Within DD-RSH-CAM with spin-orbit coupling, SnP2Se6 (P-31c) is found to have a computed band gap of 1.27 eV.

bromide of Millon's base (Hg2NBr) was studied in r2SCAN+rVV10, where its computed band gap equals 1.33 eV.

Within r²SCAN, ZrFe5P2 (R-3m) is found to have a formation energy of -0.52 eV/atom.

Within r2SCAN+rVV10, VOF2 (P4/nmm) is found to have a formation energy of -2.99 eV/atom.